First-principles data

Task: estimate the RPBE on r2SCAN geometries result for the recoil ejection of H3O from the surface of α-quartz SiO2(0001) with 9.7 geminal silanols per nm², then modified (added HCl: 4.2 per nm²) (kick along the outward normal to the group H3O as a whole, which has no covalent bonds to the surface and whose O is outermost, 1.44 nm² cell at 0 K) (remark: not checked against measurements; it's an ion on the surface but leaves neutral, so this includes moving an electron).
Answer: frozen-fragment dissociation energy for loss of neutral H3O 5.77 eV

Q: What does HSE06 on r2SCAN geometries give for the recoil ejection of SiCl from the surface of Si(100)-(2×1), with one Cl on each dimer atom (kick along the outward normal to the group SiCl as a whole, which has 3 Si-Si bonds to the surface and whose Si lies 1.94 Å below the highest atom, 1.18 nm² cell at 0 K) (remark: the same calculation in r2SCAN missed its lab check on differences between elements' cohesive energies)?
A: The frozen-fragment dissociation energy for loss of neutral SiCl is 6.27 eV.